Calculated properties

formula, symmetry, case, lab value, method, remark, result
WSSe, "P-3m1, No. 164", "two-dimensional crystal, 1 layer", -, vdW-DF-cx, doubtful, ionization potential (IP) 5.18 eV
Nb3CN2, "Immm, No. 71", "(010) facet, 6.6 Å film", -, PBE, -, "near-Fermi-level density of states (DOS, window half-width ≈ 0.2 eV) 0.604 states/eV per atom"
ordered SnS0.5Se1.5, "P2/m, No. 10", "P_S, 1 in 4", -, LDA, doubtful: it includes the strain energy of another functional's geometry, substitution energy E_sub 2.06 eV
β-GaSe, "P63/mmc, No. 194", "two-dimensional crystal, 3 layers", GaSe (phase not stated): electron affinity = 3.35 eV, PBEsol+D3(BJ), -, conduction band minimum below the vacuum level 3.89 eV
LaRhGe3, I4mm, "(100) surface, 8.8 Å film", -, r2SCAN, -, "near-Fermi-level density of states (DOS, window half-width ≈ 0.2 eV) 0.457 states/eV per atom"
ilmenite-type ZnTiO3, R-3, "Sb substituting for Ti, 1 in 8", -, revPBE, -, total spin moment per cell 1 μ_B; maximum spin magnetic moment on a single atom 0.191 μ_B
B2 LiMg, Pm-3m, -, -, AM05, -, average volume per atom 20.1 Å^3/atom
LiHg3, "P63/mmc, No. 194", "Cd_Li, under +1.2% of biaxial strain in the (0001) plane, 1 in 6", -, r2SCAN, -, "near-Fermi-level density of states (DOS, window half-width ≈ 0.4 eV) 0.268 states/eV per atom"
Bi5SbSe3Te3, "P3m1, No. 156", -, -, r2SCAN+rVV10, -, ΔHf -0.30 eV/atom
InAlSb2, Cm, "Hf substituting for In (site 1 of 2), 12.5% Hf", -, PBEsol, -, lattice parameter a 14.87 angstrom; lattice constant b 4.470 angstrom; c-axis length 7.799 angstrom; mean distance between the dopant and its 4 nearest neighbours 2.786 angstrom; change in cell volume per atom 0.301 %
ZnSnN2, "P3m1, No. 156", "(11-20) facet, 6.8 Å film", -, RPBE, -, conduction band minimum below the vacuum level 4.64 eV
rutile VO2, "P42/mnm, No. 136", "(001) facet, 4.3 Å film", -, PBE, -, surface energy σ 1.41 J/m2